First-principles data

r²SCAN+rVV10 gives the reaction O-H* + HfCp(NMe2)3 → O-Hf(C5H5)(NMe2)2* + HNMe2 (HfCp(NMe2)3 = (cyclopentadienyl)tris(dimethylamido)hafnium) at a full inhibitor layer of benzotriazole (bound by benzotriazole + OH* → C6H4N3* + H2O; 2.1 per nm²) on amorphous SiO₂ with 4.1×10¹⁴ OH/cm² (cell footprint 1.45 nm²) (remark: not checked against measurements; from a constrained structure, not a true saddle; one patch of a glass that a learned potential made; the slab has a lower form; the top may be a constrained point on the way into the layer) an E_TS − E(separated reactants) of -0.65 eV and a ΔE_TS, inhibited minus uninhibited surface, each at its best site of 0.95 eV.